Computed values

low-temperature monoclinic BiBaO3 (No. 14), +2.4% shear strain between [010] and [100] / DFT (PBEsol) / energy relative to the unstrained cell: 1.604 meV/atom / shear stress: 1.303 GPa